Computed values

The etch step (*O)3Si(OH) + HF(g) + HF(g) → (*O)3SiF + HF(g) + H2O(g) (HF replacing OH, with a second HF as the proton's relay) on amorphous SiO2 with 1.4 free OH per nm² (at the Si that starts bonded to O at 1.62, O at 1.63, O at 1.65 and O at 1.66 Å, whose 1.62 Å bond breaks, 1.45 nm² cell) was studied in RPBE//r2SCAN+rVV10 (remark: r2SCAN+rVV10 missed its lab check on barriers; a higher saddle may lie on the way; one patch of a glass that a learned potential made; one site of one small amorphous model; the barrier may be largely the molecule's release from another site; the surface is metastable, as it has a lower form), where its activation barrier relative to the adsorbed reactants equals 0.99 eV, its TS energy relative to isolated reactants equals 0.33 eV and its reverse barrier from the adsorbed products equals 0.82 eV.